DFT (PBEsol) gives a freestanding sheet of ordered Al$_{0.75}$Ga$_{0.25}$N a highest zone-centre vibration of the computed cell of 878.9 cm⁻¹.
DFT (PBEsol) gives orthorhombic ordered Ga$_{0.5}$Al$_{0.5}$As$_{0.75}$P$_{0.25}$ (Fmm2, #42) a highest zone-centre vibration of the computed cell of 411.4 cm⁻¹ and an energy of mixing from GaAlP2 and GaAlAs2 in the P-4m2 structure of 3.388 meV/atom.
DFT (PBE) gives a freestanding sheet of BiSbI$_{6}$ a highest zone-centre vibration of the computed cell of 157.6 cm⁻¹.
r2SCAN meta-GGA predicts that tetragonal ZrSnO$_{4}$ (I4$_{1}$/a, #88) has a highest zone-centre vibration of the computed cell of 725.0 cm⁻¹.
r2SCAN meta-GGA predicts that triclinic NaLi$_{3}$PbO$_{4}$ (P$\bar{1}$, #2) has a highest zone-centre vibration of the computed cell of 622.7 cm⁻¹.
SevenNet-l3i5 (machine-learned potential) predicts that trigonal BaSrMnSnO$_{6}$ (P3m1, #156) has a highest zone-centre vibration of the computed cell of 617.4 cm⁻¹.
MACE-MPA-0 (machine-learned potential) gives ScBi3O4S2 (Amm2) a highest zone-centre vibration of the computed cell of 560.0 cm⁻¹.
MACE-MPA-0 (machine-learned potential) gives trigonal ordered Zr$_{0.5}$Ti$_{0.5}$O (P321, #150) a highest zone-centre vibration of the computed cell of 541.2 cm⁻¹ and an energy of mixing from TiO and ZrO in the P-62m structure of 28.98 meV/atom.
DFT-LDA predicts that Si has a highest zone-centre vibration of the computed cell of 520.3 cm⁻¹.
MACE-MPA-0 (machine-learned potential) gives Ge a highest zone-centre vibration of the computed cell of 273.9 cm⁻¹.
PET-OMat-S (machine-learned potential) predicts that GeSi5P7N (Pm) has a highest zone-centre vibration of the computed cell of 829.5 cm⁻¹.
r2SCAN meta-GGA gives GaNaTe₂ (I-42d, no. 122) a highest zone-centre vibration of the computed cell of 215.4 cm⁻¹.
DFT (PBEsol) gives tetragonal ordered Zr$_{0.5}$Hf$_{0.5}$O$_{2}$ (I4$_{1}$/a, #88) a highest zone-centre vibration of the computed cell of 699.5 cm⁻¹.
MACE-MPA-0+D3(BJ) (machine-learned potential) gives orthorhombic ordered YTa$_{0.5}$Nb$_{0.5}$O$_{4}$ (C222, #21) a highest zone-centre vibration of the computed cell of 800.7 cm⁻¹.
AM05 gives monoclinic Tl$_{2}$SrPbI$_{6}$ (C2/m, #12) a highest zone-centre vibration of the computed cell of 133.7 cm⁻¹ and an energy of mixing from TlPbI3 and TlSrI3 in the Cmcm structure of 1.169 meV/atom.
DFT-LDA gives tetragonal ordered CdTe$_{0.5}$Se$_{0.5}$ (P$\bar{4}$m2, #115) a highest zone-centre vibration of the computed cell of 191.2 cm⁻¹ and an energy of mixing from CdTe and CdSe in the F-43m structure of 13.68 meV/atom.
DFT (PBEsol) predicts that orthorhombic Mg$_{3}$ZnS$_{3}$O (Amm2, #38) has a highest zone-centre vibration of the computed cell of 527.8 cm⁻¹.
r2SCAN meta-GGA predicts that triclinic ordered ZnSi$_{0.75}$Ge$_{0.25}$N$_{2}$ (P1, #1) has a highest zone-centre vibration of the computed cell of 907.3 cm⁻¹ and an energy of mixing from ZnGeN2 and ZnSiN2 in the P21/c structure of 3.340 meV/atom.
MACE-MPA-0 (machine-learned potential) gives Pb₃ZrHfSnO₉ (#6) a highest zone-centre vibration of the computed cell of 724.5 cm⁻¹ and an energy of mixing from Pb3ZrSn2O9 and Pb3ZrHf2O9 in the Amm2 structure of -1.343 meV/atom.
DFT (PBE) gives a freestanding sheet of ordered PtSe$_{1.5}$S$_{0.5}$ a highest zone-centre vibration of the computed cell of 309.6 cm⁻¹.
PET-MAD-S 1.6 (machine-learned potential) gives tetragonal ThScAs$_{2}$ (P4/mmm, #123) a highest zone-centre vibration of the computed cell of 220.4 cm⁻¹ and an energy of mixing from ThAs and ScAs in the Fm-3m structure of 93.45 meV/atom.
PET-MAD-S 1.6+D3(BJ) (machine-learned potential) predicts that GaSb has a highest zone-centre vibration of the computed cell of 226.6 cm⁻¹.
PET-MAD-S 1.6 (machine-learned potential) predicts that trigonal ordered ZnSe$_{0.5}$Te$_{0.5}$ (P3m1, #156) has a highest zone-centre vibration of the computed cell of 212.6 cm⁻¹.
PET-MAD-S 1.6 (machine-learned potential) gives tetragonal LiInTe$_{2}$ (I4/mcm, #140) a highest zone-centre vibration of the computed cell of 191.6 cm⁻¹.